Computed values

- B4As3N [P-43m]: PBEsol0 energy of mixing from BN and BAs in the F-43m structure 481.4 meV/atom